DFT results

C20H20F6PS12 (space group P1) by r²SCAN+rVV10 → DOS at E_F 0.10 per eV per atom